Ruddlesden-Popper SrLa2Al2O7 was studied in HSE, where its calculated energy band gap equals 4.38 eV. Cd2 Se1 Te3 Zn2 in C2 was studied in HSE, where its calculated energy band gap equals 1.76 eV. Cl2 I4 K2 Te1 in C2/m was studied in HSE, where its calculated energy band gap equals 2.02 eV. Within r²SCAN, Pb2Eu2O7 in Fd-3m is found to have a calculated energy band gap of 0.39 eV. Within HSE, F6 Sr1 W1 in P-1 is found to have a calculated energy band gap of 2.32 eV. Within HSE, Mn1 Rh1 Se4 in P2/m is found to have a calculated energy band gap of 0.00 eV. Within HSE, Al1 Ga1 Mg1 S4 in Imma is found to have a calculated energy band gap of 1.89 eV. Co2 Ir1 Pt1 Ti2 Zn2 in P-4m2 was studied in r²SCAN, where its calculated energy band gap equals 0.00 eV.